c-BN, magnesium substituting for boron (MgB), 0 charge state, S = 1/2, near-C3v symmetry; DFT-HSE06; summed spin population Σρ(B): -0.02 electrons; summed spin population Σρ(Mg): 0.03 electrons; summed spin population Σρ(N): 0.99 electrons